Within PBEsol+D3, Au4Cs3K (Pm-3m) is found to have a formation energy from the elements of 0.21 eV atom⁻¹.

Ge2Hg2P3Sb (C2) was studied in mBEEF, where its formation energy from the elements equals 0.05 eV atom⁻¹.

Hg3MgS2Se2 (R3m) was studied in r2SCAN+rVV10, where its formation energy from the elements equals -0.57 eV atom⁻¹.

Within OFR2, As2Ge2HfZr (P4mm) is found to have a formation energy from the elements of -0.76 eV atom⁻¹.